Calculated properties

We ran r²SCAN+rVV10 on tetragonal MoPt (No. 123) and found that its DOS within ~0.2 eV of E_F is 0.784 states/eV per atom, its average band velocity magnitude at E_F is 4.801 10⁵ m/s, its direction-averaged Drude plasma frequency is 6.783 eV, its intraband plasma frequency ω_p (E ∥ ab) is 7.177 eV, its free-carrier plasma energy in the c direction is 5.915 eV and its orientation-averaged ρλ product is 6.932 10⁻¹⁶ Ω m².
We ran HSE06 hybrid DFT on tetragonal NiBiIn4 (No. 123) and found that its DOS within ~0.2 eV of E_F is 0.354 states/eV per atom.
When Nb2TiSiC4 (P3m1) is calculated with MS1, the DOS within ~0.2 eV of E_F is 0.465 states/eV per atom.
When ZrCu2Al (P63/mmc) is calculated with GGA-PBEsol, the DOS within ~0.2 eV of E_F is 0.375 states/eV per atom, the arithmetic mean of the Voigt and Reuss shear moduli is 75.45 GPa, the VRH-averaged elastic modulus E is 192.0 GPa, the second-order elastic constant C11 is 244.4 GPa, the second-order elastic constant C12 is 93.44 GPa and the second-order elastic constant C13 is 85.77 GPa.
We ran r²SCAN+D3(BJ) on tetragonal V3Cu2 (No. 139) and found that its DOS within ~0.2 eV of E_F is 0.685 states/eV per atom.
We ran HISS+SOC on monoclinic YN2 (No. 15) (on the lattice of LaN2) and found that its DOS within ~0.2 eV of E_F is 0.214 states/eV per atom.
We ran GGA-PBEsol on Mn3ZnS2Te2 (R3m) (on the lattice of Cd3ZnS2Te2) and found that its DOS within ~0.2 eV of E_F is 0.388 states/eV per atom, its spin polarisation near the Fermi level is -79.27 % and its largest atomic spin magnetic moment is 4.451 μ_B.
We ran r2SCAN meta-GGA on cubic Ti6InBi (No. 200) and found that its DOS within ~0.2 eV of E_F is 1.590 states/eV per atom, its arithmetic mean of the Voigt and Reuss shear moduli is 28.10 GPa, its VRH-averaged elastic modulus E is 77.98 GPa, its second-order elastic constant C11 is 208.2 GPa, its second-order elastic constant C12 is 69.12 GPa and its second-order elastic constant C44 is 13.70 GPa.
We ran r2SCAN meta-GGA on tetragonal Mg4GaSn (No. 123) and found that its DOS within ~0.2 eV of E_F is 0.349 states/eV per atom, its direction-averaged Drude plasma frequency is 4.509 eV, its intraband plasma frequency ω_p (E ∥ ab) is 4.586 eV, its free-carrier plasma energy in the c direction is 4.350 eV, its orientation-averaged ρλ product is 18.24 10⁻¹⁶ Ω m² and its basal-plane ρλ is 17.91 10⁻¹⁶ Ω m².
We ran DFT-LDA on ZrTiAs2 (P-3m1) and found that its DOS within ~0.2 eV of E_F is 0.745 states/eV per atom.
When tetragonal CaPd2Au4 (No. 139) is calculated with r²SCAN-L, the DOS within ~0.2 eV of E_F is 0.338 states/eV per atom.
When SnGePb6 (P3m1) is calculated with DFT-LDA, the DOS within ~0.2 eV of E_F is 0.215 states/eV per atom.
When orthorhombic ordered Ta0.5Nb0.5Si0.5Ge0.5 (No. 25) is calculated with DFT-LDA, the DOS within ~0.2 eV of E_F is 0.408 states/eV per atom and the average band velocity magnitude at E_F is 6.355 10⁵ m/s.
When orthorhombic ordered In0.5Ga0.5As (No. 25) is calculated with GGA-PBEsol, the DOS within ~0.2 eV of E_F is 0.362 states/eV per atom.
When monoclinic PdTe5 (No. 10) is calculated with GGA-PBEsol, the DOS within ~0.2 eV of E_F is 0.437 states/eV per atom.
We ran SCAN on tetragonal Ni6GeAs (No. 123) and found that its DOS within ~0.2 eV of E_F is 0.611 states/eV per atom.
We ran SOGGA on rhombohedral BaLiCu2 (No. 160) and found that its DOS within ~0.2 eV of E_F is 0.655 states/eV per atom, its average band velocity magnitude at E_F is 3.281 10⁵ m/s, its direction-averaged Drude plasma frequency is 3.522 eV, its intraband plasma frequency ω_p (E ∥ ab) is 3.938 eV, its free-carrier plasma energy in the c direction is 2.489 eV and its orientation-averaged ρλ product is 17.35 10⁻¹⁶ Ω m².
When tetragonal HfGeP (No. 129) is calculated with HISS, the DOS within ~0.2 eV of E_F is 0.282 states/eV per atom.
When trigonal Sn2Se3 (No. 164) is calculated with DFT-LDA, the DOS within ~0.2 eV of E_F is 0.466 states/eV per atom.
When tetragonal Ti2WIn (No. 123) is calculated with MS2, the DOS within ~0.2 eV of E_F is 0.607 states/eV per atom and the average band velocity magnitude at E_F is 3.576 10⁵ m/s.
We ran GGA-PBEsol on TaNbCN (Imm2) (on the lattice of TaMoCN) and found that its DOS within ~0.2 eV of E_F is 0.563 states/eV per atom, its average band velocity magnitude at E_F is 3.305 10⁵ m/s, its direction-averaged Drude plasma frequency is 4.402 eV and its orientation-averaged ρλ product is 9.348 10⁻¹⁶ Ω m².
We ran GGA-PBEsol on D022 VAl3 and found that its DOS within ~0.2 eV of E_F is 0.247 states/eV per atom and its average band velocity magnitude at E_F is 2.046 10⁵ m/s.
We ran LAK on TiPtNiZn (I-4m2) (remark: doubtful: the average over energy may be far from the value at the Fermi level itself, and can even change the other way) and found that its DOS within ~0.2 eV of E_F is 0.353 states/eV per atom.
We ran r2SCAN meta-GGA on hexagonal Ti4GeC2P (No. 187) (on the lattice of Hf4GeC2P) (remark: doubtful: the average over energy may be far from the value at the Fermi level itself, and can even change the other way) and found that its DOS within ~0.2 eV of E_F is 0.417 states/eV per atom.